{"formula": "MnFeIrGa", "sg": "No. 216", "xc": "r2SCAN", "E_form [eV atom⁻¹]": -0.30}
{"formula": "Tl3PaI2Br6", "sg": "C2/m", "xc": "r2SCAN+rVV10", "E_form [eV atom⁻¹]": -1.14}